DFT results

Task: estimate the LDA result for MgMn2Au3 (space group P4/mmm, #123) (remark: not the ground state).
Answer: net spin moment 1.34 μB/atom